[DFT (r2SCAN)] ErRbS2 (R-3m), pressurized to 2 GPa: maximum local spin moment = 2.803 Bohr magnetons
[rMS-RPBEl] C22H12S2 (P21), at 2 GPa: electron effective mass = 1.94 m_e